Simulation summary

PBEsol on r²SCAN+rVV10 geometries run on free-standing (001) slab of antipolar orthorhombic (Pbca) ZrO2 with 6 cation layers, indexed on a 10.1 × 5.3 × 5.1 Å cell, bare, doped with 2 N for O and 1 O vacancy per 53 Å² cell, dopants in the second cation layer (remark: not checked against measurements; includes a lasting rearrangement of the host; includes a move of the O vacancy to the surface) finished: solution energy (taking up NH3 and giving off H2O) = 2.332 eV per N, change on doping in the vacuum-level step (face near the dopants minus far face) = 0.66 eV